formula	system	theory	remark	per-atom energy with the bulk metal as zero [eV]
Pd_n (n = 6) on bare rutile-phase TiO₂(110)	lowest-energy isomer identified, without surface reaction	r2SCAN+rVV10	this method missed its lab check; this method wrongly makes the bulk metal magnetic; depends on the slab's thickness	1.45